Calculations on InGaN₂ [Cm, #8] (-1.6% uniaxial strain parallel to [100]) with PET-OMat-S (machine-learned potential) yield an atomic volume of 13.7 Å^3/atom.
Calculations on Zr7NbN8 [C2/m] with rSCAN yield a density of states within about 0.4 eV of the Fermi energy of 0.345 states/eV per atom.
Calculations on ScGe₂SbTe₅ [P3m1, #156] (-1.2% (0001) biaxial strain) with rev-vdW-DF2 yield a directionally averaged hole effective mass (harmonic mean) of 0.129 m_e, an E(ε) − E(0) of 2.285 meV atom⁻¹ and an average in-plane stress (tensile positive) of -1.027 GPa.
Calculations on LaAlO3 [I4/mcm] with GW (G0W0 from PBE) yield a calculated minimum direct band gap of 4.981 eV. In experiments on LaAlO3 (perovskite, R-3c), the band gap is 5.6 eV.